Compound & System & Functional & Remark & Result \\
\hline
unsupported 6-cation-layer Hf$_{0.5}$Zr$_{0.5}$O$_2$ (001) slab cleaved from the monoclinic P21/c phase & Hf and Zr in alternate planes, 2×1 cell, bare, doped with 1 Sr for Hf and 1 O vacancy per 53 Å² cell, dopants in the middle layers & one-shot HSE06 on r2SCAN+rVV10 orbitals and geometries & not checked against measurements & solution energy (taking up rock-salt SrO and giving off monoclinic HfO2) 1.244 eV per Sr \\
polar o-phase (Pca21) ZrO$_2$ (010) film with 6 layers of metal ions and vacuum on both sides & polar axis c, 2×1 cell, bare, doped with 1 Sr for Zr and 1 O vacancy per 54 Å² cell, dopants in the outermost cation layer & PBEsol on r2SCAN+rVV10 geometries & not checked against measurements & solution energy (taking up rock-salt SrO and giving off monoclinic ZrO2) -1.030 eV per Sr; change on doping in the vacuum-level step (face near the dopants minus far face) -1.30 eV \\